First-principles data

trigonal ordered In0.5Al0.5As0.5P1.5 [P3m1] by PET-OMat-S (machine-learned potential) -> enthalpy of formation -0.13 eV/atom
ZrAg2Zn [Fm-3m] by DFT-LDA -> enthalpy of formation -0.15 eV/atom
tetragonal MoGeSi [P4/nmm] by PET-OMat-S (machine-learned potential) -> enthalpy of formation -0.30 eV/atom
Mg2AgRh [Fm-3m] by DFT (PBEsol) -> enthalpy of formation -0.34 eV/atom